GaSe2 [P1, triclinic] (absolute temperature 300 K) was studied in r2SCAN+rVV10, where its phonon frequency at which cumulative κ_lat reaches 50% of the total equals 39 cm^-1 and its phonon frequency at which cumulative κ_lat reaches 90% of the total equals 90 cm^-1.
Li3VF6 [Pna21] was studied in r2SCAN+U and HSE06, where its high-frequency dielectric constant equals 2.13, its lattice contribution to the permittivity ε_latt equals 5.36, its refractive index n equals 1.46, its birefringence Δn equals 0.035, its below-gap reflectance equals 0.035 and its α_el equals 6.56 Å³ per formula unit.
Within DFT-r2SCAN, the XPS P 2p signal of Pt5GaP [P4/mmm, tetragonal] (reference: CoP, in space group 62) is found to have a binding energy relative to the Fermi level of 130.71 eV, a core-level binding energy shift of 1.21 eV, a ΔBE (initial-state contribution) of 0.94 eV and a final-state contribution to the core-level shift of 0.27 eV.
Within DFT-r2SCAN, Sr2ZnSnO5 [Cmc21, orthorhombic] (remark: signs depend on the cell's orientation) is found to have an optical-phonon contribution to the Pockels tensor element r23 of 3.59 pm/V, an optical-phonon contribution to the Pockels tensor element r33 of 2.26 pm/V, an optical-phonon contribution to the Pockels tensor element r13 of 1.94 pm/V, an optical-phonon contribution to the Pockels tensor element r42 of 1.24 pm/V and an optical-phonon contribution to the Pockels tensor element r51 of -0.15 pm/V.
Sr3Si2B6O16 [P-1, triclinic] (absolute temperature 600 K) was studied in DFT-r2SCAN, where its lattice contribution to the thermal conductivity equals 2.8 W/m-K, its isotopically pure lattice thermal conductivity equals 2.8 W/m-K, its lattice thermal conductivity at a crystallite size of 100 nm equals 2.4 W/m-K, its phonon thermal diffusivity equals 0.87 mm²/s, its C_V/V equals 3.23 MJ/(m³ K) and its heat-capacity-weighted anharmonic phonon linewidth as a percentage of frequency equals 2.8.
Within DFT-r2SCAN, ScNbPd2Sn2 [Pmn21, orthorhombic] (absolute temperature 300 K) is found to have a lattice contribution to the thermal conductivity of 10 W/m-K, an isotopically pure lattice thermal conductivity of 11 W/m-K, a lattice thermal conductivity at a crystallite size of 100 nm of 5.3 W/m-K, a phonon thermal diffusivity of 5.5 mm²/s, a C_V/V of 1.90 MJ/(m³ K) and a heat-capacity-weighted anharmonic phonon linewidth as a percentage of frequency of 0.53.
Within r2SCAN+U, O3-type NaCoO2 (absolute temperature 300 K) is found to have a frequency at 50% cumulative lattice thermal conductivity for 100 nm grains of 184 cm^-1 and a frequency at 90% cumulative lattice thermal conductivity for 100 nm grains of 352 cm^-1.
Within DFT-r2SCAN, SrCa(CO3)2 [Pmc21, orthorhombic] is found to have a high-frequency dielectric constant of 2.69, a lattice contribution to the permittivity ε_latt of 5.23, a refractive index n of 1.64, a birefringence Δn of 0.135, a below-gap reflectance of 0.059 and an α_el of 10.6 Å³ per formula unit.